crystal; symmetry; case; functional; nearest-neighbour Pt–As distance, charge state +2 [Å]; nearest-neighbour Pt–As distance, charge state +1 [Å]; nearest-neighbour Pt–Al distance, charge state -1 [Å]
cubic ordered In0.25Al0.75As; P-43m; Pt_{i}, an ordered alloy; r2SCAN meta-GGA; 2.27; 2.35; 2.42